{"formula": "alpha-Al2O3", "sg": "R-3c", "case": "substitutional Ir on the Al site, neutral, 1e20 defects/cm³, averaged over directions", "xc": "HSE06 (partly with r2SCAN force constants) + T-matrix and Boltzmann transport", "remark": "the same calculation in r2SCAN missed its lab check", "relative reduction in κ_ph (300 K) [%]": 34, "increase in inverse thermal conductivity at 300 K [m K/kW]": 14}
{"formula": "GaAs", "case": "substitutional Ba on the Ga site, charge -1, Ba relaxed off the site, no free-carrier scattering, 1e20 defects/cm³", "xc": "PBEsol (partly with r2SCAN force constants) + T-matrix and Boltzmann transport", "remark": "the same calculation in r2SCAN missed its lab check on dopants that give free carriers; the defect's scattering is probably a little low; from a small supercell, whose images affect the defect strongly; rough, as an atom is too loosely held to be harmonic", "relative reduction in κ_ph (300 K) [%]": 68, "increase in inverse thermal conductivity at 300 K [m K/kW]": 59}
{"formula": "diamond (C)", "case": "H at a substitutional site, neutral, 1 unpaired electron, H relaxed off the site, 1e20 defects/cm³", "xc": "HSE06 (partly with r2SCAN force constants) + T-matrix and Boltzmann transport", "remark": "the same calculation in r2SCAN missed its lab check; leaves out scattering by the defect's spin or reorientation; from a small supercell, whose images affect the defect strongly", "relative reduction in κ_ph (300 K) [%]": 71, "increase in inverse thermal conductivity at 300 K [m K/kW]": 0.92}
{"formula": "3C-SiC", "sg": "F-43m", "case": "substitutional Cr on the C site, charge +1, 3 unpaired electrons, Cr relaxed off the site, like an interstitial beside a vacancy, no free-carrier scattering, 1e20 defects/cm³", "xc": "r2SCAN + T-matrix and Boltzmann transport", "remark": "this method missed its lab check on dopants that give free carriers; the defect's scattering is probably a little low; leaves out scattering by the defect's spin or reorientation; may not be converged in the phonon mesh", "relative reduction in κ_ph (300 K) [%]": 64, "increase in inverse thermal conductivity at 300 K [m K/kW]": 3.5}
{"formula": "GaN", "case": "O interstitial, neutral, 1e20 defects/cm³, averaged over directions", "xc": "PBEsol (partly with r2SCAN force constants) + T-matrix and Boltzmann transport", "remark": "the same calculation in r2SCAN missed its lab check; rough, as an atom is too loosely held to be harmonic", "relative reduction in κ_ph (300 K) [%]": 58, "increase in inverse thermal conductivity at 300 K [m K/kW]": 6.2}
{"formula": "Si", "case": "Zn at a substitutional site, charge -2, no free-carrier scattering, 1e20 defects/cm³", "xc": "PBEsol (partly with r2SCAN force constants) + T-matrix and Boltzmann transport", "remark": "the same calculation in r2SCAN missed its lab check on dopants that give free carriers", "relative reduction in κ_ph (300 K) [%]": 43, "increase in inverse thermal conductivity at 300 K [m K/kW]": 5.7}
{"formula": "AlN", "case": "substitutional Be on the Al site, charge -1, no free-carrier scattering, 1e20 defects/cm³, averaged over directions", "xc": "PBEsol (partly with r2SCAN force constants) + T-matrix and Boltzmann transport", "remark": "the same calculation in r2SCAN missed its lab check on dopants that give free carriers; the defect's scattering is probably a little low", "relative reduction in κ_ph (300 K) [%]": 24, "increase in inverse thermal conductivity at 300 K [m K/kW]": 0.99}
{"formula": "cubic BN", "case": "substitutional Na on the B site, charge +1, 3 unpaired electrons, no free-carrier scattering, 1e20 defects/cm³", "xc": "r2SCAN + T-matrix and Boltzmann transport", "remark": "this method missed its lab check on dopants that give free carriers; the defect's scattering is probably a little low; leaves out scattering by the defect's spin or reorientation", "relative reduction in κ_ph (300 K) [%]": 59, "increase in inverse thermal conductivity at 300 K [m K/kW]": 1.8}
{"formula": "MgO", "case": "substitutional H on the O site, charge +1, no free-carrier scattering, 1e20 defects/cm³", "xc": "PBEsol (partly with r2SCAN force constants) + T-matrix and Boltzmann transport", "remark": "the same calculation in r2SCAN missed its lab check on dopants that give free carriers; the defect's scattering is probably a little low", "relative reduction in κ_ph (300 K) [%]": 10, "increase in inverse thermal conductivity at 300 K [m K/kW]": 2.1}
{"formula": "zincblende BP", "sg": "F-43m", "case": "substitutional Y on the B site, neutral, Y relaxed off the site, 1e20 defects/cm³", "xc": "r2SCAN + T-matrix and Boltzmann transport", "remark": "this method missed its lab check; may not be converged in the phonon mesh", "relative reduction in κ_ph (300 K) [%]": 76, "increase in inverse thermal conductivity at 300 K [m K/kW]": 6.9}
{"formula": "zincblende GeSi", "case": "substitutional Y on the Si site, ordered model, charge +1, Y relaxed off the site, no free-carrier scattering, 1e20 defects/cm³", "xc": "r2SCAN + T-matrix and Boltzmann transport", "remark": "this method missed its lab check on dopants that give free carriers; rough, as its electronic state depends on the k-points; the real, disordered material conducts heat much less well; sensitive to a small gap between the defect's levels", "relative reduction in κ_ph (300 K) [%]": 77, "increase in inverse thermal conductivity at 300 K [m K/kW]": 26}
{"formula": "ZnInGaO4", "sg": "R3m", "case": "substitutional W on the Zn site, ordered model, charge +4, no free-carrier scattering, 1e20 defects/cm³, averaged over directions", "xc": "r2SCAN + T-matrix and Boltzmann transport", "remark": "this method missed its lab check on dopants that give free carriers; the defect's scattering is probably a little low; the real, disordered material conducts heat much less well; probably a little high, from the phonon mesh", "relative reduction in κ_ph (300 K) [%]": 39, "increase in inverse thermal conductivity at 300 K [m K/kW]": 26}